First-principles data

Formula & Symmetry & System & Method & Result \\
\hline
trigonal Sc-Pt-Au-In compound Sc$_{3}$PtAu$_{2}$In$_{3}$ & P31m, No. 157 & Zn incorporated on the In sublattice ($\mathrm{Zn_{In}}$), 1 in 9 & HSE06 hybrid DFT & substitution energy E$_{sub}$ 0.4 eV \\
(0 1 0) orthorhombic CuGeNO surface & Pmc2$_{1}$, No. 26 & 20.2 Å film & HSE06 hybrid DFT & surface energy σ 1.4 J/m² \\
Hf10Ga6N & P-31m & (11-20) surface, 7.9 Å film & r2SCAN meta-GGA & density of states within about 0.2 eV of the Fermi energy 0.817 states/eV per atom \\
rhombohedral yttrium lutetium scandium oxide YLuSc$_{2}$O$_{6}$ & R3, No. 146 & neutral O vacancy defect ($\mathrm{Vac_{O}}$) (site 2 of 2), 40-atom cell & r2SCAN meta-GGA & average outward relaxation of the first-neighbor shell around the defect 0.032 Å; maximum host-atom displacement Δr$_{max}$ 0.048 Å \\
tetragonal ordered BaIn$_{2.5}$Al$_{1.5}$ & P$\bar{4}$m2, No. 115 & neutral Al vacancy defect ($\mathrm{Vac_{Al}}$) (5-fold site), 30-atom cell & DFT (PBEsol) & density of states within about 0.4 eV of the Fermi energy 0.352 states/eV per atom \\
CsRbH$_2$Br$_3$Cl & C2, No. 5 & - & DFT (PBEsol) & CBM effective mass 0.37 m₀ \\
tetragonal CHfNZr & P4mm, No. 99 & - & rev-vdW-DF2 & density of states within about 0.4 eV of the Fermi energy 0.238 states/eV per atom \\
tetragonal Hf-Fe compound Hf$_{4}$Fe & I4/m, No. 87 & - & PBEsol+DMFT & largest long-lived d-shell local moment in the paramagnetic state 0.438 μ_B; largest instantaneous d-shell magnetic moment 1.733 μ_B; effective mass enhancement 1.221 \\
monoclinic titanium tungsten oxide TiWO$_{5}$ & Cm, No. 8 & - & PET-OMat-S (machine-learned potential) & atomic volume 14 Å³/atom \\
orthorhombic magnesium vanadium oxide Mg$_{3}$V$_{2}$O$_{8}$ & Cmce, No. 64 & Cr incorporated on the Mg sublattice ($\mathrm{Cr_{Mg}}$) (site 1 of 2), 1 in 6 & DFT (PBEsol) & net spin magnetic moment per cell 4 μ_B \\
orthorhombic Lu-Pd-Cu compound Lu$_{2}$PdCu & Pmc2$_{1}$, No. 26 & - & HSE06 hybrid DFT & atomic volume 21 Å³/atom \\
hexagonal ordered GaTe$_{0.5}$Se$_{0.5}$ & P6$_{3}$mc, No. 186 & - & r2SCAN+D3(BJ) & atomic volume 27 Å³/atom \\
Ge7S3SeTe3 & P1 & Sn substituting for Ge (site 3 of 7), 1 in 14 & HSEsol & calculated ε(lowest unoccupied) − ε(highest occupied) 0.084 eV \\
(0 1 0) orthorhombic ordered Ge$_{0.5}$Si$_{0.5}$O$_{2}$ surface & Cmmm, No. 65 & 9.2 Å film & DFT (PBEsol) & E$_{vac}$ − E$_{CBM}$ 5.5 eV \\
2H-MoSe$_{2}$ & - & Co incorporated on the Mo sublattice ($\mathrm{Co_{Mo}}$), 1 in 8 & HSE06 hybrid DFT & calculated ε(lowest unoccupied) − ε(highest occupied) 0.165 eV; net spin magnetic moment per cell 1 μ_B; maximum spin magnetic moment on a single atom 1.903 μ_B \\
(11$\bar{2}$0) rhombohedral Ru-Pt-Al compound RuPt$_{2}$Al$_{4}$ surface & R$\bar{3}$m, No. 166 & 10.5 Å film & HSE12s+SOC & density of states within about 0.2 eV of the Fermi energy 0.327 states/eV per atom \\